Simulation summary

formula, symmetry, case, functional, remark, isotropic component of the ¹⁷⁷Hf hyperfine tensor [MHz], ¹⁷⁷Hf anisotropic hyperfine parameter b (A∥ = a + 2b) [MHz]
HfO2, No. 29, "W_Hf defect, charge -1, spin 3/2, about C1 symmetry, nucleus: Hf with 7 O at 2.05 to 2.27 Å, 3.4 Å from the atom with the most spin", r²SCAN on HSE06 geometries, hardly checked against measurements for such a metal; the electron may be partly the host's own; the isotropic part lacks core polarization, 6.85, 0.17